Calculated properties

## hexagonal WC (P-6m2)
GGA-PBEsol results
formation energy: -0.25 eV/atom
measured: formation enthalpy -41 kJ/mol (simple hexagonal metal sublattice, 298 K)

## rhombohedral CePbAl2O6 (R32), (0001) plane strained biaxially by -3.6%
GGA-PBE results
hole mass (harmonic mean over directions): 1.608 m_e
mean in-plane stress, positive in tension: -16.47 GPa

## cubic Lu3V3Sb4 (I-43d)
GGA-PBE results
largest spin moment on one atom: 2.480 μB

## hexagonal Ta3FeS6 (P6322), moments aligned ferromagnetically
GGA-PBE results
density of states within about 0.4 eV of the Fermi level: 0.383 states/eV per atom
spin polarisation near the Fermi level: 7.78 %
largest spin moment on one atom: 0.718 μB

## trigonal PdInSn2 (P-3m1), (10-10) plane strained biaxially by +2.4%
TPSS results
volume: 24.7 Å³/atom

## rhombohedral Au2O3I (R-3m), at 12 gigapascals
GGA-PBEsol results
volume: 14.8 Å³/atom

## cubic Mo4GaSe8, (110) plane strained biaxially by -1.2%
GGA-PBEsol results
remark: doubtful
density of states within about 0.4 eV of the Fermi level: 0.354 states/eV per atom
spin polarisation near the Fermi level: -20.22 %

## trigonal In3GaTe4 (P3m1)
PBE+D3(BJ) results
volume: 34.0 Å³/atom